First-principles data

## Ag2MoO5 in P-1
r²SCAN+U results
calculated electronic band gap: 0.3 eV